Computed values

According to r²SCAN, LaMg2ZnP3 in P63/mmc, #194 (remark: without LO-TO splitting) has a highest zone-center phonon frequency of 423 cm⁻¹.
At the r2SCAN+U level, Mg3Ni3PtO8 in R-3m, #166 (remark: without LO-TO splitting) shows a highest zone-center phonon frequency of 612 cm⁻¹.